Simulation summary

According to r2SCAN, Hf2Pt in I4/mmm has a Hf 5d partial density of states at the Fermi level per eV per Hf atom of 0.45 and a Pt 5d partial density of states at the Fermi level per eV per Pt atom of 0.20.
According to r2SCAN, HfTaPt4 in C2/m has a Hf 5d partial density of states at the Fermi level per eV per Hf atom of 0.30, a Ta 5d partial density of states at the Fermi level per eV per Ta atom of 0.37 and a Pt 5d partial density of states at the Fermi level per eV per Pt atom of 0.11.